[r²SCAN] O-deficient site (V_O) with added S close to the a-Al2O3/a-InGaZnO4 interface, 2.4 Å into the amorphous InGaZnO4 from interface 1 (remark: one site in one model; shallow levels aren't counted; includes a wider rearrangement of the stack): stable charge with the Fermi level at the VBM of amorphous InGaZnO4 = 2 e, stable charge with the Fermi level at the CBM of amorphous InGaZnO4 = 0.00 e
[r²SCAN] a-InGaZnO4 obtained at a quenching rate of 3 K ps⁻¹, In atom (bonded to 6 O; 3.48 Å from the defect) at an O vacancy holding one H (charge -1; as H on metal; the missing O was bonded to 2 In and 1 Zn; nearest metals In at 1.8 Å, In at 1.8 Å, Zn at 2.0 Å, Ga at 3.0 Å and Ga at 3.4 Å) (remark: such values missed their lab check, which had only other elements; a learned potential made the glass; metals trap two of the electrons, and in HSE06 such forms are almost never as stable as charge +1): quadrupole coupling C_Q of ¹¹⁵In = -141 MHz, field-gradient asymmetry η = 0.88
[harmonic transition-state theory on rev-vdW-DF2] decomposition of adsorbed Ti(HF)NF to adsorbed TiNF and adsorbed HF on N/Ti-terminated TiN(100) (remark: this method missed its lab check on barriers; freeing the products takes more than this barrier; a reactant or product has no intact minimum): log10 of the forward rate constant in s⁻¹ (200 °C) = 9.5, log10 of the forward rate constant in s⁻¹ (300 °C) = 10.1, log10 of the forward rate constant in s⁻¹ (400 °C) = 10.5
[PBEsol] pseudomorphic Os/Cu(110) (remark: the same calculation in r2SCAN+rVV10 missed its lab check on wetting): energy per atom to add monolayer 3 from the unstrained bulk metal = 0.93 eV
[transition-state theory on ωB97M-V//r²SCAN+rVV10] amorphous SiO2 with 4.1 OH per nm², MoO2Cl2 adsorbed on a full inhibitor layer of (dimethylamino)trimethylsilane (bound by SiMe3(NMe2) + H* → SiC3H9* + C2H7N; 2.8 per nm²), 1.45 nm² cell, gas at 10 Pa (remark: not checked against measurements; one patch of a glass that a learned potential made; the slab has a lower form; with estimated vibrations): log10 of the equilibrium fractional coverage by the intact molecule, ignoring reactions (400 °C) = -9.8
[PBEsol on HSE06 geometries] β-Ga2O3 (C2/m), vacancy of Ga, charge +2, spin 3/2, on the Ga site with 4 O at a mean 1.84 Å, about C1 symmetry, nucleus: Ga with 6 O at 1.92 to 2.09 Å, 2.0 Å from the atom with the most spin (remark: a lower, rearranged state exists; the state is in doubt; the ground state is unsure; the isotropic part lacks core polarization): isotropic ⁶⁹Ga hyperfine coupling a = -29.2 MHz, axial ⁶⁹Ga hyperfine coupling b (A∥ = a + 2b) = -0.20 MHz
[PBEsol (partly with r²SCAN force constants) + T-matrix and Boltzmann transport] alpha-alumina (R-3c, no. 167), Ga_Al, neutral, 1e20 defects/cm³ (remark: the same calculation in r2SCAN missed its lab check): mean phonon-defect scattering rate from the mass change alone (2 THz) = 0.24 ns⁻¹, mean phonon-defect scattering rate from the mass change alone (3 THz) = 1.6 ns⁻¹, mean phonon-defect scattering rate from the mass change alone (4 THz) = 8.2 ns⁻¹, mean phonon-defect scattering rate from the mass change alone (6 THz) = 130 ns⁻¹, mean phonon-defect scattering rate from the mass change alone (8 THz) = 77 ns⁻¹, mean phonon-defect scattering rate from the mass change alone (12 THz) = 35 ns⁻¹
[PBEsol on rescaled r²SCAN geometries] Cu (Fm-3m), free-standing 1.24 nm thick (111) film, 6 atomic layers, with 9 F atoms/nm² adsorbed in an ordered layer on the top face, 300 K, current along [1-21] (remark: not checked against measurements): ballistic conductance per width (Fermi level shifted by -0.2 eV) = 14.6 G₀/nm, ballistic conductance per width (Fermi level shifted by -0.1 eV) = 15.2 G₀/nm, ballistic conductance per width (Fermi level shifted by +0.1 eV) = 15.5 G₀/nm, ballistic conductance per width (Fermi level shifted by +0.2 eV) = 15.9 G₀/nm
[r²SCAN+rVV10//rev-vdW-DF2] the reaction Rh(cod)* → Rh(cyclo[CH2CH2CHCHCH2CHCHCH])* + H* on Rh(211), cod: 1,5-cyclooctadiene (remark: the same calculation in rev-vdW-DF2 missed its lab check; the slab's lower magnetic state isn't used): activation barrier from the adsorbed reactant = 0.50 eV
[r²SCAN+rVV10] freestanding (-111)-oriented monoclinic ZrO2 (P21/c) thin film with a thickness of 3 cation layers, with 4 × (O replaced by 2 F) on each face per 44 Å² cell (remark: not checked against measurements): mean bond length of F bound to 1 cation (at the surface) = 1.88 Å, mean Bader charge of F bound to 1 cation (at the surface) = -0.64 e, mean bond length of F bound to 2 cations (at the surface) = 2.16 Å, mean Bader charge of F bound to 2 cations (at the surface) = -0.73 e, mean bond length of F bound to 3 cations (at the surface) = 2.25 Å, mean Bader charge of F bound to 3 cations (at the surface) = -0.79 e
[HSE06-D3(BJ)//r²SCAN+rVV10] amorphous Si3N4 with 4.3 NH2 and 4.3 NH per nm², reaction [C2H3O2]* + Mo(NtBu)2(NMe2)2 → NMe2* + [C2H3O2]Mo(NtBu)2(NMe2) (Mo(NtBu)2(NMe2)2 = bis(tert-butylimido)bis(dimethylamido)molybdenum) at a full inhibitor layer of acetic acid (bound by AcOH + NH2* → C2H3O2* + NH3; 4.3 per nm²), 1.16 nm² cell (remark: not checked against measurements; an unconfirmed saddle; its edge-sharing tetrahedra may be unusually reactive; one patch of a glass that a learned potential made; other bonds change too; the slab has a lower form): transition-state energy (relative to the separated reactants) = 1.60 eV
[r²SCAN] added Na atom in a-WN, relaxed from the largest voids, mean over sites (remark: a learned potential made the glass): Bader charge of Na (at rest) = 0.83 e, Bader volume of Na (at rest) = 6.8 Å³, magnetic moment of Na (at rest) = 0.0 μB, distance from Na to its nearest atom (at rest) = 2.16 Å
[r²SCAN+rVV10] a shorted capacitor of wurtzite Al0.67Sc0.33N (0001) between Al-ended RuAl(001) electrodes, 8 cation planes thick, ordered alloy with zigzag chains of the rarer cation, CsCl-type RuAl strained to fit the film, abrupt single-domain model, planes counted from the interface that the polarization points away from (remark: not checked against measurements; the electrode is strained by up to 5.5%): out-of-plane polar cation-anion offset in cation plane 7 = 0.49 Å, out-of-plane polar cation-anion offset in cation plane 8 = 0.53 Å
[HSE06] ferroelectric orthorhombic hafnium oxide, Pd_i migration, path: the lowest for long-range travel along one line, charge +2 (remark: not checked against measurements): migration barrier = 2.22 eV
[ωB97X-D3(BJ)] gaseous GaH2(NH2), name: amidodihydridogallium: Hirshfeld charge on the Ga atom = 0.42 e, Hirshfeld charge on each lone H on the central Ga = -0.12 e, Hirshfeld charge on the amido ligand = -0.17 e
[r²SCAN] bixbyite In2O3 (Ia-3), interstitial N, charge +1, C1 symmetry, atom: the defect's N, with 1 O and 3 In as neighbours: single-atom (Einstein) wavenumber (stiffest axis, with all other atoms held) = 1077 cm-1, single-atom (Einstein) wavenumber (middle axis, with all other atoms held) = 421 cm-1, single-atom (Einstein) wavenumber (softest axis, with all other atoms held) = 270 cm-1
[ωB97X-D3(BJ)] gaseous InMe2(OSiH3)⁻, doublet, anion of: dimethyl(siloxo)indium: In-C distance (center to ligand) = 2.216 Å, In-O distance = 2.130 Å, C-In-C angle = 114 degrees, smallest C-In-O angle = 101 degrees, largest C-In-O angle = 102 degrees
[binary-encounter-Bethe (BEB) theory on Hartree-Fock orbitals with an ωB97M-V threshold] gaseous C2F3Br, name: bromotrifluoroethylene (remark: not checked against measurements): total electron-impact ionization cross section at 70 eV = 8.87 Å², total electron-impact ionization cross section at 100 eV = 9.12 Å², total electron-impact ionization cross section at 200 eV = 7.87 Å², total electron-impact ionization cross section at 500 eV = 4.96 Å², total electron-impact ionization cross section at 1000 eV = 3.11 Å²
[CCSD(T)//ωB97X-D3(BJ)] gas-phase ion-pair formation e⁻ + Si(iPr)F2 → SiF2⁻ + iPr⁺ + e⁻ (remark: not checked against measurements): thermochemical threshold energy at 0 K = 8.63 eV
[r²SCAN] silicon (Si), C_Si–C_i center, in its lowest form at each charge (remark: the spin is unsure; one charge would lose its carrier to a band): transition level above valence band (0/-1) = 0.80 eV, pressure coefficient of the transition level's height above the valence band (0/-1) = -14 meV/GPa, pressure coefficient of the transition level's depth below the conduction band (0/-1) = -4 meV/GPa
[HISS] C (Fd-3m), F on C's site, net spin 1 μB at charge 0 and 2 μB at charge -1 (remark: may be a broken-symmetry spin state): mass-weighted displacement ΔQ between the charge states (0/-1) = 0.46 amu^½ Å, largest displacement of an atom between the charge states (0/-1) = 0.07 Å
[ωB97M-V//PBE0-D3(BJ)] the gas-phase reaction ZrMeCl3 → ZrCl3 + Me (remark: not checked against measurements): bond dissociation enthalpy at 298 K = 293.9 kJ/mol, Gibbs energy of reaction at 298 K and 1 bar = 250 kJ/mol, Gibbs energy of reaction at 500 K and 1 bar = 220 kJ/mol, Gibbs energy of reaction at 700 K and 1 bar = 191 kJ/mol
[r²SCAN] titanium disilicide (TiSi2) (Cmcm, no. 63), P_Si, the 4c Si site whose nearest neighbor is Si at 2.51 Å: relaxation volume (216-site supercell) = 0.0 Å³, distance from the defect atom to the nearest Si atom = 2.53 Å, Bader charge of the P defect atom = -1.12 e
[r²SCAN] P-segregated Ru(0001)/3C-SiC(111) coincidence interface, Si-terminated, one solute atom per 0.76 nm², matched at 4:3 surface cells, rotated by 30°, SiC strained by 1.4% and 1.4% (remark: not checked against measurements; an idealized interface, with no sites tried inside the SiC; includes a transfer of charge that parted faces wouldn't have): free-surface segregation energy from a substitutional site in bulk Ru (negative if bound) (solute on the SiC fracture surface) = -2.36 eV